First-principles data

Q: What does r²SCAN+rVV10 give for SrKBr3 (R-3)?
A: The mean atomic volume is 38.2 Å³/atom.

Task: estimate the r2SCAN result for Al2AuPd8 (C2/m).
Answer: mean atomic volume 14.9 Å³/atom

Task: estimate the r2SCAN result for Ag7Zn2Ga2 (Imm2).
Answer: mean atomic volume 16.7 Å³/atom

Task: estimate the r²SCAN+rVV10 result for AuSr8P5 (I-4).
Answer: mean atomic volume 28.4 Å³/atom

Task: estimate the r2SCAN result for K2NaO4 (Ibam).
Answer: mean atomic volume 15.0 Å³/atom

Task: estimate the r²SCAN+U+rVV10 result for VAgCsBr6 (C2).
Answer: mean atomic volume 36.0 Å³/atom

Task: estimate the r²SCAN+rVV10 result for Rb3Ce2BiTe6 (C2/m).
Answer: mean atomic volume 39.3 Å³/atom

Q: What does r²SCAN+rVV10 give for C13H14FNO2S2Si (P-1)?
A: The mean atomic volume is 10.8 Å³/atom.